crystal; symmetry; system; theory; remark; result
cubic PtCuAl2; Fm-3m; -; r2SCAN+rVV10; -; "electronic DOS in a window of about ±0.2 eV centered on the Fermi energy 0.205 states/eV per atom; average vF 11.92 10⁵ m/s"
rhombohedral ZnCAs2; R-3m; -; PBEsol+D3(BJ); -; "electronic DOS in a window of about ±0.2 eV centered on the Fermi energy 0.444 states/eV per atom; average vF 7.441 10⁵ m/s"
ScLa2; I4/mmm; -; vdW-DF3-opt2; -; electronic DOS in a window of about ±0.2 eV centered on the Fermi energy 1.774 states/eV per atom
tetragonal MgTa2Zr; P4mm; on the lattice of MgHf2Zr; r2SCAN-L; -; "electronic DOS in a window of about ±0.2 eV centered on the Fermi energy 1.230 states/eV per atom; average vF 2.273 10⁵ m/s"
tetragonal BaCd2AuZn; I4mm; -; HSE; -; electronic DOS in a window of about ±0.2 eV centered on the Fermi energy 0.538 states/eV per atom
orthorhombic RuIr5; Cmmm; +3% biaxial strain in the (001) plane, other dimensions held; MS1; -; electronic DOS in a window of about ±0.2 eV centered on the Fermi energy 0.921 states/eV per atom
3R-TaSe2; -; -; r2SCAN+D3(BJ); -; "electronic DOS in a window of about ±0.2 eV centered on the Fermi energy 0.763 states/eV per atom; average vF 2.741 10⁵ m/s"
perovskite LaNiO3; R-3c; -; r²SCAN; -; electronic DOS in a window of about ±0.2 eV centered on the Fermi energy 0.301 states/eV per atom
AuIn2; Fm-3m; +1% biaxial strain in the (110) plane; GGA-PBEsol; -; "electronic DOS in a window of about ±0.2 eV centered on the Fermi energy 0.347 states/eV per atom; average vF 11.47 10⁵ m/s; E_strain 0.990 meV/atom; average of the two in-plane principal stresses (tension taken as positive) 0.897 GPa"
Pt4SiGe3; Pmm2; on the lattice of Sn4SiGe3; r²SCAN; -; electronic DOS in a window of about ±0.2 eV centered on the Fermi energy 0.901 states/eV per atom
hexagonal BaRh3Al2; P6/mmm; -; HSE; doubtful: differences from other cells or methods may come from unequal k-meshes, smearings or other settings; electronic DOS in a window of about ±0.2 eV centered on the Fermi energy 0.288 states/eV per atom
tetragonal ZrNi6Al; P4/mmm; -1.5% biaxial strain in the (110) plane; GGA-PBEsol; -; "electronic DOS in a window of about ±0.2 eV centered on the Fermi energy 0.719 states/eV per atom; E_strain 5.758 meV/atom; average of the two in-plane principal stresses (tension taken as positive) -5.380 GPa"
hexagonal YPt2Ga3; P6/mmm; -; r²SCAN; -; "electronic DOS in a window of about ±0.2 eV centered on the Fermi energy 0.334 states/eV per atom; direction-averaged ωp 5.615 eV; ab-plane unscreened plasma frequency 5.450 eV; intraband plasma frequency ωp (E ∥ c) 5.932 eV; directionally averaged resistivity–mean free path product 13.57 10⁻¹⁶ Ω m²; resistivity–mean free path product in the basal plane 13.43 10⁻¹⁶ Ω m²"
hexagonal TiRh3; P63/mmc; -; HSE; -; electronic DOS in a window of about ±0.2 eV centered on the Fermi energy 0.551 states/eV per atom
tetragonal LaPb2; I41/amd; -; WC; -; electronic DOS in a window of about ±0.2 eV centered on the Fermi energy 0.580 states/eV per atom
Ti2Co; I4/mmm; -; r2SCAN+SOC; -; "electronic DOS in a window of about ±0.2 eV centered on the Fermi energy 0.771 states/eV per atom; largest atomic spin magnetic moment 1.240 μ_B; max. abs. orbital moment on a single atom 0.038 μ_B"